compound & space group & case & functional & remark & result \\
\hline
MnBr2 (manganese bromide) & P6_3mc, hexagonal & 2D sheet, 1 monolayer & DFT-HSE06 & - & highest spin magnetic moment among all atomic sites 4.553 μ_B \\
Ag2HfCl6 (silver hafnium chloride) & P-31m, trigonal & - & optB88-vdW & doubtful & hole effective mass mh* harmonically averaged over directions 1.890 mₑ \\
Au9Cu2Ag intermetallic & Cmmm, orthorhombic & - & PET-OMat-S (machine-learned potential) & - & average volume per atom 17 Å^3/atom \\
ordered Rb0.5K0.5CdAs (11-20) surface & P-3m1, trigonal & 11.3 Å thick film & HISS & - & computed minimum vertical band gap 1.321 eV \\
Pt3Cu2 intermetallic & P4/m, tetragonal & - & DFT-r2SCAN & - & unit-cell parameter a 6.118 Å; lattice constant c 3.717 Å \\
FeAl6Ge2 & P-62m & (10-10) surface, 17.5 Å film & DFT-HSE06 & doubtful & work function 4.0 eV \\
CaPb2Br6 (calcium lead bromide) & - & 2D sheet & rev-vdW-DF2 & - & computed width of the largest electronic gap close to EF 3.072 eV; computed HOMO-LUMO gap 3.072 eV \\
PdIn intermetallic & P2_13, cubic & (001) face, 7.8 Å thick film & r2SCAN+D3(BJ)-ATM & doubtful & density of states within about 0.2 eV of the Fermi energy 0.295 states/eV per atom \\